At the r2SCAN level, Ba8PSb3 (#38) shows a volume of 41.7 Å³ per atom.

According to PET-OMat-S (machine-learned potential), Al2Co3Mg (#123) has a formation energy of -0.36 eV per atom.

According to r2SCAN0, CsHSe (#11) has a theoretical smallest direct gap of 4.627 eV.

According to r2SCAN, Sc2Fe2Al (Immm) (remark: doubtful) has a formation energy of -0.14 eV per atom.

At the LDA level, Ba3Au2Cd2As4 (P-3m1) shows a theoretical band gap of 0.00 eV.

At the PET-OMAD-S (machine-learned potential) level, CaIn2Mg (#225) shows a bulk modulus of 39 GPa.

At the PBEsol level, Ir3Nb (#221) (remark: without LO-TO splitting) shows a highest zone-center phonon of 172 cm⁻¹.

According to BEEF-vdW, GeNi6Si2 (#174) has a formation energy of -0.46 eV per atom.